Calculated properties

[r²SCAN+rVV10] LiSbF6 (space group R-3), (01-12) surface: ionization potential = 10.87 eV
[r²SCAN+rVV10] In1 O5 Si1 Tb1 (space group P-1): formation energy = -3.04 eV/atom
[r2SCAN] O6 Re1 Sr2 Zr1 (space group I4/m): largest atomic moment = 1.34 μB, magnetisation = 0.00 T, lead of parallel spins over the best other order = -101 meV per magnetic atom
[derived from diffusion Monte Carlo on cohesion (with LDA's fixed nodes) and from the RPA on formation and cohesion (on r²SCAN's orbitals)] B2O3 (boron trioxide) (space group R-3c): shortfall of the RPA's cohesive energy = 0.44 eV per atom